Simulation summary

Compound  Space group  System  Theory  Remark  Result
Al2Nb3TiC2  P3m1, trigonal  -  DFT (r2SCAN)  -  density of states within about 0.2 eV of the Fermi level 0.359 states/eV per atom
Fe2Pt  P-3m1, trigonal  -  DFT-PBE  -  density of states within about 0.2 eV of the Fermi level 1.014 states/eV per atom; mean Fermi velocity 3.092 10⁵ m/s; spin polarisation near the Fermi level -64.95 %; largest spin moment on one atom 2.794 μB
PbYPS  P4/mmm, tetragonal  biaxially strained by +1.2% in the (001) plane  DFT-PBE  -  density of states within about 0.2 eV of the Fermi level 0.068 states/eV per atom; energy relative to the unstrained cell 3.805 meV/atom; mean in-plane stress, positive in tension 2.106 GPa
SnCuNa  P6_3/mmc, hexagonal  -  RPBE  -  density of states within about 0.2 eV of the Fermi level 0.374 states/eV per atom
Ni5PtMn2  Pmmm, orthorhombic  -  DFT-PBEsol  -  density of states within about 0.2 eV of the Fermi level 1.050 states/eV per atom; spin polarisation near the Fermi level 12.58 %; largest spin moment on one atom 3.111 μB
L12 Zn3Nb  -  -  DFT (LDA)  -  density of states within about 0.2 eV of the Fermi level 0.340 states/eV per atom; mean Fermi velocity 5.554 10⁵ m/s
B2 AgSc  Pm-3m, cubic  -  DFT (r2SCAN)  -  density of states within about 0.2 eV of the Fermi level 0.729 states/eV per atom
CsCl-type ZnAg  -  ε_[111] = +0.5%, uniaxial  DFT-PBE  -  density of states within about 0.2 eV of the Fermi level 0.250 states/eV per atom; mean Fermi velocity 14.02 10⁵ m/s; energy relative to the unstrained cell 0.088 meV/atom; uniaxial stress, positive in tension 0.528 GPa
ScB3N4  P-6m2, hexagonal  at the lattice parameters of AlB3N4  PBE+D3(BJ)  -  density of states within about 0.2 eV of the Fermi level 0.165 states/eV per atom
Sn2Ag5Hf  Pmm2, orthorhombic  -  DFT-PBEsol  -  density of states within about 0.2 eV of the Fermi level 0.427 states/eV per atom
ReWSe3Te  P3m1, trigonal  6 GPa  vdW-DF  -  density of states within about 0.2 eV of the Fermi level 0.566 states/eV per atom
Pb2Ge3Si3  Cm, monoclinic  -  PW91  doubtful  density of states within about 0.2 eV of the Fermi level 0.090 states/eV per atom
SnP (tin monophosphide)  I4mm, tetragonal  -  DFT-PBE  -  density of states within about 0.2 eV of the Fermi level 0.260 states/eV per atom; mean Fermi velocity 13.07 10⁵ m/s
Ni2PdPtSi4  Pm, monoclinic  -3.6% biaxial strain parallel to (010), zero out-of-plane strain  DFT-PBE  -  density of states within about 0.2 eV of the Fermi level 0.302 states/eV per atom; mean in-plane stress, positive in tension -15.11 GPa
WZr4Si5  R-3m, rhombohedral  6 GPa  PW91  -  density of states within about 0.2 eV of the Fermi level 0.374 states/eV per atom
Zr3VN  Cmcm  on the lattice of Zr3AlN  optB88-vdW  -  density of states within about 0.2 eV of the Fermi level 0.833 states/eV per atom; spin polarisation near the Fermi level 1.57 %; largest spin moment on one atom 1.819 μB
NaCl-type zinc selenide  -  -  r2SCAN+rVV10  -  density of states within about 0.2 eV of the Fermi level 0.181 states/eV per atom; mean Fermi velocity 4.641 10⁵ m/s
TiScO3  R3m, rhombohedral  -  AM05  -  density of states within about 0.2 eV of the Fermi level 0.466 states/eV per atom
FeB-type titanium monosilicide  -  ε_[010] = +3%, uniaxial  DFT-PBE  -  density of states within about 0.2 eV of the Fermi level 0.309 states/eV per atom; energy relative to the unstrained cell 8.418 meV/atom; uniaxial stress, positive in tension 6.016 GPa
FeClBr  -  nanosheet  DFT-PBE  -  density of states within about 0.2 eV of the Fermi level 0.761 states/eV per atom; spin polarisation near the Fermi level -100 %; largest spin moment on one atom 3.440 μB; mean in-plane Young's modulus of the sheet 37.07 N/m
Nb2Si3C5  R3m, rhombohedral  -  revPBE  -  density of states within about 0.2 eV of the Fermi level 0.395 states/eV per atom
MgTiCo6C2  P4/mmm  +2% uniaxial strain along [100], other dimensions held  vdW-DF2  doubtful: the average over energy may be far from the value at the Fermi level itself, and can even change the other way  density of states within about 0.2 eV of the Fermi level 0.450 states/eV per atom
Ta2AsP  Imm2, orthorhombic  +1% strain along [010], no Poisson relaxation  r2SCAN+rVV10  -  density of states within about 0.2 eV of the Fermi level 0.131 states/eV per atom
AuC6  P6/mmm, hexagonal  12 GPa  optB88-vdW  -  density of states within about 0.2 eV of the Fermi level 0.130 states/eV per atom